DFT results

[DFT-PBEsol] NpCo2 (space group #227), neutral neptunium vacancy, 24-atom supercell, Np-rich conditions (remark: doubtful): formation energy = 1.9 eV
[r2SCAN+rVV10] FeCoPt3Ni4 (space group #8) (remark: doubtful: it includes the strain energy of another functional's geometry): E_form = -0.2 eV per atom
[DFT-PBEsol] Zr2Pt2Ga(010) slab (space group #15), thickness t = 11.2 Å: D(E) averaged from about 0.2 eV below to about 0.2 eV above E_F = 0.814 states/eV per atom
[DFT (r2SCAN)] Sr2FeO3 (space group Immm), neutral Fe vacancy, 30-atom cell, from the pure elements (remark: doubtful): formation energy = 0.2 eV